DFT results

- hydroxylated monoclinic ZrO2(-111), with 4.5 bridging OH per nm², Zr atom (in C7H10NZr; bonded to N and 6 C, and to 2 O of the surface) of the adsorbed product of the step O-Zr(C5H5)(NMe2)2* → O-Zr(C5H5)(NMeCH2)* + HNMe2 (earlier: ZrCp(NMe2)3 binds at O-H and loses NMe2 as HNMe2), coverage 0.75 per nm²: PBEsol ΔSCF on r2SCAN+rVV10 geometries (remark: its lab check passed, but had no case like this; its calibration, in a metal, may not carry over; the product may have lower forms; less sure for a transition metal in a compound) binding energy Eb of the zirconium 3d5/2 level with respect to the vacuum level of the surface without adsorbates (calibrated to one measured line) 184.72 eV